rev-vdW-DF2 gives the reaction CH2CN* → CHCN* + H* on Mo(110) a TS C···H distance (bond cleavage) of 1.45 Å, a magnitude of the TS imaginary frequency with the slab atoms held fixed of 962 cm⁻¹, a q_Bader(ads) at the TS of -1.73 e and a ΔE_ZPE‡ for the forward reaction of -0.18 eV. r2SCAN+rVV10 predicts that one H2 molecule in borophosphosilicate glass (BPSG) with 3 B and 2 P atoms per 14 Si atoms (Si28B6P4O75 cell) (at the saddle point in the ring of 7 Si, 1 B, 3 P and 11 O atoms forming one cell's bottleneck, centered 2.42 Å from the closest atom of the undeformed glass, with a closest contact of 2.25 Å between H and O) (remark: the glass is a bond-switching model) has a rigid-host harmonic ω_max of the guest of 4380 cm⁻¹, a 2nd highest harmonic normal-mode frequency of the gas species with the glass network fixed of 580 cm⁻¹, a harmonic vibrational frequency of the guest's 3rd highest mode with the glass atoms frozen of 570 cm⁻¹, a 4th highest harmonic frequency of the guest (host atoms fixed) of 410 cm⁻¹ and a 5th highest harmonic frequency of the guest (host atoms fixed) of 370 cm⁻¹.